Calculated properties

crystal, space group, system, lab value, theory, remark, net moment [μB per atom]
Ag5Pt4Ni, Pmmm, -, -, r2SCAN+rVV10, -, 0.1
Co2IrNi3Ga2, P-4m2, -, -, HSE06, -, 0.6
CoTa, Pm-3m, -3% biaxial strain in the (001) plane, -, r2SCAN+SOC, not the ground state, 0.9
Ni5In, P-62m, -, -, PBEsol, -, 0.2
bismuth ferrite, P4mm, +1.5% uniaxial strain along [100], "BiFeO3 (perovskite): saturation moment per atom = 0.01 μB (in a saturating field, 5 K, weak ferromagnetism of canted antiferromagnet, epitaxial film, SQUID magnetometry)", optB88-vdW, -, 0.0
1T-Gd2CCl2, -, -, -, rVV10, -, 2.8
MnLi2SiSe4, I-42m, +1.5% biaxial strain in the (001) plane, -, r2SCANh, -, 0.6
MnCr3Se8, R-3m, "-4.5% biaxial strain in the (0001) plane, other dimensions held", -, HSE06, -, 0.9